formula	symmetry	functional	formation energy [eV/atom]
In2GaLi3O6	C2/m	DFT (PBE)	-1.81